Simulation summary

We ran r2SCAN+rVV10 on non-crystalline Ta0.56Nb0.3Bi0.14O2.36 (remark: a learned potential made the glass; this method failed its lab check; its conductivities tend to be low) and found that its thermal conductivity at 300 K from Allen-Feldman theory is 0.631 W/(m K) and its thermal diffusivity at 300 K is 0.295 mm²/s. When non-crystalline Zr0.58Ta0.36Ti0.06O2.18 is calculated with r2SCAN+rVV10 (remark: a learned potential made the glass), the electronic dielectric constant ε_el is 4.64 and the static relative permittivity is 22.1. When amorphous Al40Hf31Nb29 oxide is calculated with r2SCAN+rVV10 (remark: a learned potential made the glass; this method failed its lab check; its conductivities tend to be low), the thermal conductivity at 300 K from Allen-Feldman theory is 0.869 W/(m K) and the thermal diffusivity at 300 K is 0.360 mm²/s. We ran HSE06 on Zn at the Zr position in non-crystalline zirconium-oxygen (33.3 at.% Zr and 66.7 at.% O) (site-averaged) (remark: this method failed its lab check; a learned potential made the glass) and found that its (0/−) acceptor level above the valence band is 2.10 eV, its (0/−) acceptor level below the conduction band is 3.11 eV, its (−/2−) double acceptor level above the valence band is 1.43 eV, its (−/2−) double acceptor level below the conduction band is 3.78 eV, its (0/2−) transition level above the valence band is 1.76 eV and its (0/2−) transition level below the conduction band is 3.45 eV.